Simulation summary

Formula & Symmetry & Case & Theory & Remark & Result \\
\hline
Al₂GaLuO₆ & #8 & - & GGA-PBEsol & - & ρ_calc 5.849 g/cc; ⟨dNN⟩ 1.832 Å; cell parameter a 12.49 Å; b-axis lattice constant 3.125 Å; lattice constant c 5.877 Å; angle β between the conventional lattice vectors a and c 102.3 degrees \\
TiZr₂S₃Se₃ & #156 & - & MACE-MPA-0+D3(BJ) (machine-learned potential) & - & modulus of rigidity (Hill average) 23.13 GPa; aggregate Young's modulus Y (VRH) 58.50 GPa; elastic tensor component C11 130.2 GPa; elastic tensor component C12 27.69 GPa; elastic tensor component C13 12.42 GPa; elastic tensor component C33 50.29 GPa \\
WMoSe₄ & - & freestanding sheet & GGA-PBEsol & doubtful: the gap is so narrow that the bands may be crossed or inverted & theoretical bandgap 0.0 eV \\
BiLiRb₂Cl₆ & #123 & - & PET-OMat-S (machine-learned potential) & - & K0 17 GPa \\